r2SCAN with a full core hole gives an O atom (neighbours Ga at 1.91 Å (which has 4 O), Zn at 1.95 Å (4 O), In at 2.17 Å (5 O)) in amorphous InGaZnO4 of low density (5.24 g/cm³) (defect-free, quenched sample 1, 1 eV broadening, energy scale calibrated to ZnO's measured peak) (remark: not checked against measurements; a learned potential made the glass) a peak cross-section of the O K-edge absorption (1st of 3 peaks) of 1.13 Mb, a peak cross-section of the O K-edge absorption (2nd of 3 peaks) of 0.68 Mb and a peak cross-section of the O K-edge absorption (3rd of 3 peaks) of 0.57 Mb.